Computed values

At the EAM (force field) level, PdCoFe2 (space group P4/mmm, No. 123) (remark: without LO-TO splitting) shows a highest zone-center phonon of 283 cm-1.

At the PET-OMAD-S (machine-learned potential) level, Al3Cu2Ag (space group P2/m, No. 10) (remark: without LO-TO splitting) shows a highest zone-center phonon of 320 cm-1.

At the EAM (force field) level, W4Ti (space group C2/m, No. 12) (remark: without LO-TO splitting) shows a highest zone-center phonon of 296 cm-1.

At the LDA level, PdPtSi2 (space group Pmn2_1, No. 31) (remark: without LO-TO splitting) shows a highest zone-center phonon of 408 cm-1.